First-principles data

Calculations on the reaction Ru(cod)(CO)2* → Ru(cod)(CO)* + CO* on Ru(0001) (cod: 1,5-cyclooctadiene) with harmonic transition-state theory on optB88-vdW//rev-vdW-DF2 (remark: the same calculation in rev-vdW-DF2 missed its lab check on barriers) yield a base-10 logarithm of the forward reaction rate constant in s⁻¹ at 200 °C of 10.6, a base-10 logarithm of the forward reaction rate constant in s⁻¹ at 300 °C of 11.3, a base-10 logarithm of the forward reaction rate constant in s⁻¹ at 400 °C of 11.7 and a log10 of the backward rate constant in site⁻¹ s⁻¹ at 300 °C and unit coverages of 8.5.

With harmonic transition-state theory on rev-vdW-DF2, we obtain for the reaction SiCl2* → SiCl* + Cl* on Rh(111) (remark: this method missed its lab check on barriers) a base-10 logarithm of the forward reaction rate constant in s⁻¹ at 200 °C of 11.6, a base-10 logarithm of the forward reaction rate constant in s⁻¹ at 300 °C of 11.8, a base-10 logarithm of the forward reaction rate constant in s⁻¹ at 400 °C of 12.0, a log10 of the backward rate constant in site⁻¹ s⁻¹ at 300 °C and unit coverages of 7.1 and a log10 of the reactive sticking coefficient at 300 °C of 0.0.

Calculations on IrF2* → IrF* + F* on Al/Ir-terminated IrAl(110) with harmonic transition-state theory on r2SCAN+rVV10//rev-vdW-DF2 (remark: the same calculation in rev-vdW-DF2 missed its lab check on barriers; the surface itself rearranges) yield a base-10 logarithm of the forward reaction rate constant in s⁻¹ at 200 °C of 6.5, a base-10 logarithm of the forward reaction rate constant in s⁻¹ at 300 °C of 7.7, a base-10 logarithm of the forward reaction rate constant in s⁻¹ at 400 °C of 8.5 and a log10 of the backward rate constant in site⁻¹ s⁻¹ at 300 °C and unit coverages of 3.1.

Calculations on CH3C(CH3)CH3* → CH3C(CH2)CH3* + H* on the N-terminated ε-TaN(10-11) surface with harmonic transition-state theory on r2SCAN+rVV10//rev-vdW-DF2 (remark: the same calculation in rev-vdW-DF2 missed its lab check on barriers) yield a base-10 logarithm of the forward reaction rate constant in s⁻¹ at 200 °C of 11.9, a base-10 logarithm of the forward reaction rate constant in s⁻¹ at 300 °C of 12.1, a base-10 logarithm of the forward reaction rate constant in s⁻¹ at 400 °C of 12.2 and a log10 of the backward rate constant in site⁻¹ s⁻¹ at 300 °C and unit coverages of 0.6.